PET-OMAD-S (machine-learned potential) predicts that FInMoO4 [C2/m] (at 1.5 GPa) has a volume of 15.8 Å³ per atom.
r2SCAN predicts that ZrPd3Si2 [P6/mmm] has a volume of 15.9 Å³ per atom.
SevenNet-0 (machine-learned potential) predicts that Ba2GaInO5 [Ima2] has a volume of 16.4 Å³ per atom.
r2SCAN+D3(BJ) gives MoS4Sn [Pm] a volume of 20.5 Å³ per atom.